Computed values

Task: estimate the PBEsol result for HfZrS4 (I-4m2) (at 5 GPa).
Answer: volume 20.8 Å³ per atom